Calculated properties

compound  space group  functional  √⟨v_F²⟩ [10⁵ m/s]  Drude plasma frequency for E ∥ a [eV]  intraband plasma frequency for b-axis polarisation [eV]  ħω_p,c [eV]
CaLu2Co9  R-3m  DFT-r2SCAN  2.53  3.13  3.13  3.26
LaAlGe  I41md  DFT-r2SCAN  4.14  1.47  1.47  1.18